Computed values

- amorphous In-Ga-Zn oxide (In:Ga:Zn = 1:1:4), O atom (bonded to 1 Ga and 3 Zn at 1.88 to 2.20 Å), defect-free, quenched sample 1: HSE06 on r2SCAN geometries (remark: such values missed their lab check; a learned potential made the glass) C_Q (e²qQ/h) of ¹⁷O -2.60 MHz